Q: What does DD-PBE0 on HSE06 geometries give for a complex of a nitrogen-on-oxygen substitution and a strontium-on-hafnium substitution in ordered Hf0.5Zr0.5O2 [Pc] (polar orthorhombic phase, Hf and Zr in alternate (001) planes, charge 0, spin 1/2, on the O site with 2 Hf and 1 Zr at a mean 2.11 Å, about C1 symmetry, nucleus: Zr with 6 O at 1.99 to 2.26 Å and 1 N at 2.19 Å, 2.19 Å from the atom with the most spin) (remark: the isotropic part is numerically unsure by about 3 MHz; the isotropic part lacks core polarization)?
A: The isotropic ⁹¹Zr hyperfine coupling a is 8.11 MHz.